First-principles data

| Formula | Space group | System | Functional | Remark | Result |
|---|---|---|---|---|---|
| amorphous InGaZnO4 of low density (5.53 g/cm³) | - | Ga atom (bonded to 5 O; 3.92 Å from the defect) at an O vacancy holding two H (charge +2; as one H on metal and a hydroxyl; the missing O was bonded to 3 In and 1 Ga; nearest metals Ga at 1.9 Å, In at 2.3 Å, In at 2.4 Å, In at 2.6 Å and In at 3.5 Å) | HSE06 on r2SCAN geometries | such values missed their lab check; a learned potential made the glass; includes a lasting rearrangement of the glass | quadrupole coupling C_Q of ⁷¹Ga 15.2 MHz |
| quartz (silica) | P3$_{2}$21 | C substitutional on Si neighboring a native O interstitial, charge +1, spin 1/2, about C1 symmetry, nucleus: C with 3 O at 1.27 to 1.28 Å, part of the defect, 3.01 Å from the atom with the most spin | HSE06 | - | isotropic ¹³C hyperfine coupling a -0.05 MHz; axial ¹³C hyperfine coupling b (A∥ = a + 2b) 0.66 MHz; net spin on the atom (in its Voronoi cell) -0.001 electrons |